First-principles data

## FeCo4Ge, (100) film, about 15 Å thick (on the ordered crystal's own axes)
hybrid DFT (HSE06) results
magnetic moment: 1.7 μB per atom

## ordered Cd₀.₄Hg₀.₂Zn₀.₄Te [Cm]
r²SCAN+rVV10 results
theoretical widest gap near the Fermi level: 0.712 eV
theoretical gap between filled and empty levels: 0.712 eV

## Hf2Se3 [P-31c], neutral Hf vacancy (site 2 of 3), 40-atom cell
vdW-DF-C09 results
density of states within about 0.4 eV of the Fermi level: 0.403 states/eV per atom

## ordered MoSe₀.₅Te₁.₅ [P1]
hybrid DFT (HSE06) results
theoretical widest gap near the Fermi level: 1.176 eV
theoretical gap between filled and empty levels: 1.176 eV

## zinc silicate-V
hybrid DFT (HSE06) results
theoretical widest gap near the Fermi level: 4.159 eV
theoretical gap between filled and empty levels: 4.159 eV
measured: Zn2SiO4 (willemite, R-3): band gap = 5.4 eV

## FeNiTe [P-3m1]
rVV10 results
remark: doubtful: differences from other cells or methods may come from unequal k-meshes, smearings or other settings
largest spin moment on one atom: 2.483 μB
magnetocrystalline anisotropy (positive for an easy axis): 0.024 meV/atom
magnetocrystalline anisotropy per volume (positive for an easy axis): 0.213 MJ/m³

## MgSc₂Ir(110) slab [P4/mmm], 4.4 Å film
TM results
work function: 3.5 eV

## majindeite (Mg₂Mo₃O₈), Si substituting for Mg (Si_Mg) (4-fold site), 1 in 4
BEEF-vdW results
remark: doubtful: this method may have relaxed the cell to another structure than the given one
theoretical widest gap near the Fermi level: 0.536 eV
theoretical gap between filled and empty levels: 0.000 eV

## Sr₂CoPtO₆, slab model of the (100) surface, about 8 Å thick, with Se for the outermost O
hybrid DFT (HSE06) results
density of states within about 0.2 eV of the Fermi level: 0.185 states/eV per atom
spin polarisation near the Fermi level: 99.84 %
largest spin moment on one atom: 2.879 μB

## TaCo4Al3 [I4/mmm], (100) surface, 10.2 Å film
DFT (PBEsol) results
density of states within about 0.2 eV of the Fermi level: 0.614 states/eV per atom
largest spin moment on one atom: 0.013 μB

## RuCoCu, (10-10) film, about 9 Å thick, with Ni for the outermost Cu
hybrid DFT (HSE06) results
remark: doubtful
work function: 4.3 eV

## In₃PSb₂(010) slab [Cm], 6.7 Å film
optPBE-vdW results
ionization energy: 4.8 eV

## HfTiP [P31m], Mn substituting for Hf (Mn_Hf), 1 in 9
DFT (PBEsol) results
density of states within about 0.4 eV of the Fermi level: 0.752 states/eV per atom
spin polarisation near the Fermi level: 0.55 %
net spin moment of the cell: 3.695 μB
largest spin moment on one atom: 3.190 μB

## InAl5N5P [Cm], neutral N vacancy (site 2 of 5), 36-atom cell, from the pure elements
DFT-LDA results
remark: doubtful: it includes the strain energy of another functional's geometry
formation energy: 5.0 eV

## Rb2KOCl [Cmcm], (110) surface, 15.8 Å film
PET-OMAD-S (machine-learned potential) results
surface energy: 0.2 J/m²

## Ce₄Rh₁₂Si [Im-3m], neutral Rh-on-Ce antisite defect (Rh_Ce), 34-atom cell, from the pure elements
DFT (PBEsol) results
formation energy: 3.8 eV

## Ti3TaWC5 [R3m]
r²SCAN+rVV10+SOC results
density of states within about 0.4 eV of the Fermi level: 0.284 states/eV per atom

## Hf₃Mn₂Ag [P4/mmm]
DFT (PBEsol) results
formation energy: -0.2 eV per atom

## WIrRh₂ [Amm2], neutral Ir-on-W antisite defect (Ir_W) (site 2 of 2), 32-atom cell
TM results
density of states within about 0.4 eV of the Fermi level: 0.822 states/eV per atom

## MgSnP₂O₈ [C2/m], Bi substituting for Sn (Bi_Sn), 1 in 4
hybrid DFT (HSE06) results
theoretical widest gap near the Fermi level: 3.110 eV
theoretical gap between filled and empty levels: 1.036 eV
net spin moment of the cell: 1 μB
largest spin moment on one atom: 0.162 μB

## Co₂PtNi₄(010) slab [Imm2], 3.5 Å film
AM05 results
work function: 4.7 eV

## Np₂Rh₂In(100) slab [P4/mbm], 3.7 Å film
hybrid DFT (HSE06) results
density of states within about 0.2 eV of the Fermi level: 0.400 states/eV per atom
spin polarisation near the Fermi level: -2.78 %

## ordered Rb₂AgAsSe₀.₅S₃.₅ [P1], far pair
hybrid DFT (HSE06) results
lattice constant a: 7.880 Å
lattice constant b: 11.31 Å
lattice constant c: 11.60 Å
shortest distance between the two Se atoms: 4.841 Å

## SrSnO3 [R-3c], (11-20) surface, 5.8 Å film
DFT (r2SCAN) results
surface energy: 1.2 J/m²

## Sr₂Ni₃ [P-3m1]
hybrid DFT (HSE06) results
density of states within about 0.2 eV of the Fermi level: 0.537 states/eV per atom

## ScRuIn(110) slab [I4mm], 7.1 Å film
vdW-DF3-opt1 results
work function: 4.3 eV

## B-gadolinia, Ca substituting for Gd (Ca_Gd) (site 2 of 3), 1 in 12
PET-OMat-S (machine-learned potential) results
substitution energy: 2.2 eV

## Sc2IrPd3Si4 [C222], In substituting for Pd (4-fold site), 1 in 9
rev-vdW-DF2 results
remark: doubtful: it includes the strain energy of another functional's geometry
substitution energy: 2.5 eV

## Hf₆C₅O [C2/m]
r²SCAN+D3(BJ)-ATM results
volume: 12 Å³ per atom

## calcium titanium oxide [Imma]
DFT (r2SCAN) results
lattice constant a: 5.422 Å
lattice constant b: 7.601 Å
lattice constant c: 5.431 Å

## Cr3Rh7 [C2/m], (100) surface, 13.2 Å film
DFT (r2SCAN) results
remark: not the ground state; doubtful: it includes the strain energy of another functional's geometry
surface energy: 2.2 J/m²

## CaMg₃Nb₂N₆ [P1]
optB88-vdW results
hole mass (harmonic mean over directions): 0.663 m_e
energy of mixing from Ca2NbN3 and Mg2NbN3 in the C2/c structure: 27.41 meV/atom